First-principles data

wz-AlN with a cation-site B concentration of 16.7%, zero pressure, single Al40B8N48 SQS realization, uniform (no nucleation or domain walls) switching through the layered hexagonal structure
functional: DFT (LDA)
remark: not checked against measurements
polarisation switching barrier: 291.5 meV per formula unit
energy difference between the reversed and initial states at fixed dopant positions: 1.2 meV per formula unit

Al in place of Zr paired with a vacancy of O at the 180° domain wall on (100) in polar orthorhombic (Pca21) ZrO2, with the tetragonal pattern reversed and the polar layers in register, charge +1, defect at (0, 0, 0) and (0.25, -0.25, 0.25) of the non-polar parent's cell, 3-fold O site, one defect per 51 Å² of wall
functional: r2SCAN+rVV10
remark: the defect changes its form as the wall passes
shortest Al bond length at the most stable site at the domain wall: 1.83 Å
net Bader charge of Al at its preferred position at the wall: 2.59 e
shortest Al bond length in the preferred domain: 1.81 Å
QB(Al), lower-energy domain: 2.59 e

interstitial H in non-crystalline Ga-Zn oxide of metal ratio Ga:Zn = 5:1, Fermi level at the conduction band edge, relative to ½H2
functional: DFT-r2SCAN
remark: a learned potential made the glass; not checked against measurements; some of its traps are shallow in r2SCAN, and may ionise in a larger cell
site-to-site standard deviation of the formation energy in charge state -1: 0.29 eV

gas-phase dissociative electron attachment e⁻ + GaMe2(vinyl) → GaMe2 + C2H3⁻
functional: r2SCAN-D4//ωB97X-D3(BJ)
remark: not checked against measurements
Eth (thermochemical, 0 K): 2.89 eV

reaction CHC* → C2* + H* on Si-terminated ZrSi2(021) (axes c < a < b)
functional: rev-vdW-DF2
C–H distance in the transition state, breaking bond: 1.63 Å
absolute value of the transition-state imaginary frequency, frozen slab: 1131 cm^-1
net Bader charge of the adsorbate at the transition state: -2.38 e
ZPE correction to the forward barrier: -0.15 eV

amorphous InGaZnO4, O atom (bonded to 2 In and 1 Zn; 3.72 Å from the defect) at an O vacancy holding one H (charge +1; as H on metal; the missing O was bonded to 1 In, 1 Ga and 1 Zn; nearest metals Ga at 2.0 Å, Zn at 2.0 Å, In at 2.5 Å, Zn at 3.2 Å and In at 3.4 Å)
functional: HSE06 on r2SCAN geometries
remark: such values missed their lab check; a learned potential made the glass
¹⁷O quadrupolar coupling constant C_Q: 5.24 MHz

pair of neutral Al and Sn atoms in vacuum, lowest electronic state found, interaction energy divided by the bare nuclear Coulomb repulsion
functional: scalar-relativistic r2SCAN
remark: not checked against measurements
screening function Φ(R = 2 Å): 7.59e-05
screening function Φ(R = 2.2 Å): -0.000314
screening function Φ(R = 2.4 Å): -0.000549

zincite (ZnO), Fe(Zn), charge +1, spin 5/2, about C3v symmetry, nucleus: Zn with 4 O at 1.95 to 2.04 Å, 3.24 Å from the atom with the most spin, mean of 3 alike
functional: DD-PBE0 on HSE06 geometries
⁶⁷Zn quadrupolar coupling constant CQ: 14.2 MHz
Voronoi spin population of the atom: 0.005 electrons

2H-WSe2 (P63/mmc), Ti on W's site
functional: DD-RSH-CAM
remark: less sure for a partly filled d or f shell; this method missed its lab check
(-/2-) level relative to the valence band maximum: 0.81 eV
(-/2-) level's depth below the conduction band minimum: 0.69 eV

Ge (Fd-3m, No. 227), tensile loading in the [100] direction, uniaxial stress state
functional: DFT-r2SCAN
tensile modulus at low strain: 102 GPa

polar orthorhombic (Pca21) Hf0.5Zr0.5O2 with Fe on 18.8% of the cation sites and compensating vacancies on 4.69% of the O sites, zero external stress, random alloy modelled by one Hf13Zr13Fe6O61 SQS
functional: r2SCAN+rVV10
remark: an electronic state is unsure
mean static relative permittivity at constant strain: 24.3
εaa(0) at fixed strain, a being the long axis: 21.6
clamped static relative permittivity along b: 25.3
static dielectric constant along the polar c axis at fixed strain: 25.8

amorphous Ga2O3, Ga atom (bonded to 4 O at 1.80 to 1.89 Å), defect-free, quenched sample 4
functional: r2SCAN with semicore states
remark: such values missed their lab check; a learned potential made the glass
nuclear quadrupole coupling constant C_Q of ⁷¹Ga: -12.2 MHz

solid Hf(C8H13O3)4 (C8H13O3 has SMILES CC([O-])=CC(=O)OC(C)(C)C), molecular crystal, space group I41/a, Z = 2 in the primitive cell, hypothetical structure based on the Zr analogue
functional: PBE0-D4//rev-vdW-DF2
remark: the same calculation in rev-vdW-DF2 missed its lab check on differences between like compounds; melting and decomposition are ignored; this method overstates metal-organics' vapor pressures, on average over tenfold; a very soft mode may overstate the entropy and pressure
log₁₀(P_sat/Pa) at 25 °C: -6.4
log₁₀(P_sat/Pa) at 200 °C: 4.0
log₁₀(P_sat/Pa) at 250 °C: 5.6
log₁₀(P_sat/Pa) at 300 °C: 7.0
sublimation temperature T_sub at a vapour pressure of 1 mmHg: 428 K

O solute at the bcc Mo Σ17(530)[001] STGB, interstitial dopant, areal concentration 3.46×10¹⁸ m⁻²
functional: DFT-r2SCAN
remark: the solute changed the boundary's structure
minimum O–Mo separation: 2.07 Å
net Bader charge of the O solute atom: -1.25 e
dilation normal to the GB plane relative to the clean GB: 0.24 Å

amorphous indium gallium zinc oxide with an atomic ratio of In:Ga:Zn = 2:1:3, In atom (with a share of the trapped electrons; neighbours O at 2.16, 2.17, 2.23, 2.28 and 2.31 Å; nearest metal Ga at 2.87 Å; 2.14 Å from the defect) at an O vacancy (charge 0; the missing O was bonded to 2 In, 1 Ga and 1 Zn; nearest metals Ga at 1.7 Å, In at 2.1 Å, In at 2.4 Å, Zn at 2.7 Å and Zn at 2.9 Å)
functional: LAK ΔSCF on r2SCAN geometries
remark: not checked against measurements; a learned potential made the glass; it may ionize in a larger cell
In 3d core-level binding energy shift relative to the In average in the defect-free film: -0.74 eV

CCHCHCC on Ru(10-15)
functional: rev-vdW-DF2
adsorbate net charge from Bader charge analysis: -1.31 e
ΔΦ (after minus before adsorption) at one adsorbate per 1.35 nm²: -0.20 eV
largest harmonic frequency of the adsorbed species: 3064 cm^-1